- amorphous In-Ga oxide (In:Ga = 1:5), Ga atom (bonded to 4 O; 3.91 Å from the defect) at an O vacancy (charge +2; the missing O was bonded to 1 In and 2 Ga; nearest metals Ga at 2.5 Å, In at 2.7 Å, In at 3.4 Å, Ga at 3.6 Å and Ga at 3.7 Å): HSE06 on r²SCAN geometries (remark: such values missed their lab check; a learned potential made the glass; includes a lasting rearrangement of the glass) quadrupole coupling C_Q of ⁷¹Ga 23.4 MHz
- amorphous In-Ga-Zn oxide (In:Ga:Zn = 1:2:1), Ga atom (bonded to 5 O; 3.86 Å from the defect) at an O vacancy (charge +2; the missing O was bonded to 1 In and 2 Zn; nearest metals Zn at 2.0 Å, In at 2.0 Å, Zn at 2.1 Å, Ga at 3.5 Å and In at 3.7 Å): DFT-r2SCAN (remark: such values missed their lab check; a learned potential made the glass; includes a lasting rearrangement of the glass) quadrupole coupling C_Q of ⁷¹Ga 19.9 MHz, field-gradient asymmetry η 0.16
- In-Ga-Zn oxide (amorphous, 2:1:3 metal atomic ratio), Ga atom (bonded to 4 O; 3.30 Å from the defect) at interstitial H (charge -1; as a hydroxyl; nearest metals In at 2.5 Å, In at 2.5 Å, Zn at 2.9 Å, In at 2.9 Å and Zn at 3.0 Å): DFT-r2SCAN (remark: such values missed their lab check; a learned potential made the glass; metals trap two of the electrons, and in HSE06 such forms are almost never as stable as charge +1; includes a lasting rearrangement of the glass; the sign means little, as η is near 1) quadrupole coupling C_Q of ⁷¹Ga -12.8 MHz, field-gradient asymmetry η 0.92
- In-Ga-Zn oxide (amorphous, 2:3:1 metal atomic ratio), Ga atom (bonded to 4 O; to 5 O without the defect; 2.35 Å from the defect) at an O vacancy holding two H (charge +2; as one H on metal and a hydroxyl; the missing O was bonded to 2 In and 2 Ga; nearest metals Ga at 1.9 Å, Ga at 2.4 Å, In at 2.5 Å, In at 3.0 Å and In at 3.4 Å): HSE06 on r²SCAN geometries (remark: such values missed their lab check; a learned potential made the glass) quadrupole coupling C_Q of ⁷¹Ga 13.6 MHz
- amorphous Ga2O3, Ga atom (bonded to 4 O at 1.81 to 1.95 Å), defect-free, melt-quenched sample 5: r²SCAN with semicore states (remark: such values missed their lab check; a learned potential made the glass) quadrupole coupling C_Q of ⁷¹Ga -25.5 MHz
- In-Ga-Zn oxide (amorphous, 5:1:6 metal atomic ratio), Ga atom (bonded to 5 O; to 4 O without the defect; 3.27 Å from the defect) at an O vacancy (charge +2; the missing O was bonded to 4 Zn; nearest metals Zn at 2.0 Å, Zn at 2.1 Å, Zn at 2.1 Å, Zn at 2.3 Å and Ga at 3.3 Å): HSE06 on r²SCAN geometries (remark: such values missed their lab check; a learned potential made the glass) quadrupole coupling C_Q of ⁷¹Ga -16.2 MHz
- amorphous indium gallium oxide with an atomic In:Ga ratio of 1:2, Ga atom (bonded to 5 O; 2.67 Å from the defect) at interstitial H (charge -1; as a hydroxyl; nearest metals Ga at 2.4 Å, In at 2.6 Å, Ga at 2.7 Å, Ga at 2.8 Å and Ga at 3.1 Å): DFT-r2SCAN (remark: such values missed their lab check; a learned potential made the glass; metals trap two of the electrons, and in HSE06 such forms are almost never as stable as charge +1; includes a lasting rearrangement of the glass) quadrupole coupling C_Q of ⁷¹Ga 20.2 MHz, field-gradient asymmetry η 0.34
- amorphous Ga-Zn oxide (Ga:Zn = 1:1), Ga atom (bonded to 4 O and 1 H; to 5 O without the defect; 1.73 Å from the defect) at an O vacancy holding one H (charge -1; as H on metal; the missing O was bonded to 1 Ga and 3 Zn; nearest metals Zn at 1.7 Å, Ga at 1.7 Å, Zn at 1.8 Å, Zn at 2.1 Å and Zn at 3.7 Å): LAK on r²SCAN geometries (remark: such values missed their lab check; a learned potential made the glass; it may ionize in a larger cell; metals trap two of the electrons) quadrupole coupling C_Q of ⁷¹Ga 10.1 MHz
- In-Ga-Zn oxide (amorphous, 1:4:1 metal atomic ratio), Ga atom (bonded to 5 O; 2.55 Å from the defect) at interstitial H (charge +1; as a hydroxyl; nearest metals Ga at 2.3 Å, Zn at 2.3 Å, Ga at 2.4 Å, Ga at 2.5 Å and In at 2.8 Å): DFT-r2SCAN (remark: such values missed their lab check; a learned potential made the glass) quadrupole coupling C_Q of ⁷¹Ga 12.1 MHz, field-gradient asymmetry η 0.32
- amorphous gallium zinc oxide with an atomic Ga:Zn ratio of 5:1, Ga atom (bonded to 4 O; 3.56 Å from the defect) at an O vacancy with one H 2.2 Å away (charge -1; as H on metal; the missing O was bonded to 2 Ga and 1 Zn; the metals nearest to the vacant site are Ga at 1.6 Å, Ga at 1.7 Å, Zn at 2.4 Å, Ga at 3.0 Å and Ga at 3.1 Å): DFT-r2SCAN (remark: such values missed their lab check; a learned potential made the glass; metals trap two of the electrons) quadrupole coupling C_Q of ⁷¹Ga -12.2 MHz, field-gradient asymmetry η 0.84
- amorphous gallium zinc oxide with an atomic Ga:Zn ratio of 2:1, Ga atom (bonded to 5 O at 1.85 to 2.03 Å), defect-free, melt-quenched sample 3: r²SCAN with semicore states (remark: such values missed their lab check; a learned potential made the glass) quadrupole coupling C_Q of ⁷¹Ga -16.9 MHz
- In-Ga-Zn oxide (amorphous, 4:2:3 metal atomic ratio), Ga atom (bonded to 4 O; 3.29 Å from the defect) at an O vacancy with one H 2.2 Å away (charge -1; as H on metal; the missing O was bonded to 2 In and 2 Ga; the metals nearest to the vacant site are In at 1.5 Å, Zn at 1.7 Å, In at 2.3 Å, Ga at 2.8 Å and Ga at 3.7 Å): DFT-r2SCAN (remark: such values missed their lab check; a learned potential made the glass; metals trap two of the electrons, and in HSE06 such forms are almost never as stable as charge +1) quadrupole coupling C_Q of ⁷¹Ga -5.7 MHz, field-gradient asymmetry η 0.70
- In-Ga-Zn oxide (amorphous, 3:2:1 metal atomic ratio), Ga atom (bonded to 4 O; 2.74 Å from the defect) at interstitial H (charge -1; as H on metal; nearest metals In at 1.8 Å, Zn at 2.1 Å, Ga at 2.7 Å, Zn at 3.1 Å and Ga at 3.5 Å): DFT-r2SCAN (remark: such values missed their lab check; a learned potential made the glass; usually not the lowest form at this charge) quadrupole coupling C_Q of ⁷¹Ga 19.2 MHz, field-gradient asymmetry η 0.49
- In-Ga-Zn oxide (amorphous, 3:1:1 metal atomic ratio), Ga atom (with a share of the trapped electrons; neighbours O at 1.88, 1.89 and 2.01 Å; nearest metal In at 2.80 Å; 1.45 Å from the defect) at an O vacancy (charge 0; the missing O was bonded to 2 In, 1 Ga and 1 Zn; nearest metals Ga at 1.4 Å, In at 2.0 Å, In at 2.2 Å, Zn at 2.6 Å and Ga at 3.2 Å): DFT-r2SCAN (remark: such values missed their lab check; a learned potential made the glass; it may ionize in a larger cell) quadrupole coupling C_Q of ⁷¹Ga 21.7 MHz, field-gradient asymmetry η 0.76
- amorphous gallium zinc oxide with an atomic Ga:Zn ratio of 1:2, Ga atom (bonded to 6 O; 3.99 Å from the defect) at an O vacancy holding one H (charge +1; as H on metal; the missing O was bonded to 2 Ga and 1 Zn; nearest metals Zn at 1.9 Å, Ga at 2.0 Å, Ga at 2.4 Å, Zn at 3.2 Å and Ga at 3.3 Å): LAK on r²SCAN geometries (remark: such values missed their lab check; a learned potential made the glass) quadrupole coupling C_Q of ⁷¹Ga -19.7 MHz
- amorphous In-Ga-Zn oxide (In:Ga:Zn = 3:1:2), Ga atom (neighbours O at 1.82, 1.87, 1.88, 1.93 and 2.21 Å; nearest metal Ga at 2.97 Å; 2.5 Å from the defect) at interstitial H (charge +1; as a hydroxyl; nearest metals In at 2.5 Å, Ga at 2.5 Å, In at 2.6 Å, In at 2.7 Å and Zn at 2.8 Å): LAK on r²SCAN geometries (remark: such values missed their lab check; a learned potential made the glass) quadrupole coupling C_Q of ⁷¹Ga 18.8 MHz, field-gradient asymmetry η 0.12